DFT results

* near-interface hydrogen interstitial in SiO₂/4H-SiC(11̄00), 1.8 Å into the amorphous SiO2 from interface 2, bonded to 1 O at charge +1, bonded to 1 O at charge -1: r²SCAN (remark: one site in one model; shallow levels aren't counted; involves a charge that breaks a bond of the interface's own; the H stays a proton, with its electrons on the stack's own atoms) stable charge with the Fermi level at the VBM of 4H-SiC 1 e, stable charge with the Fermi level at the CBM of 4H-SiC -1 e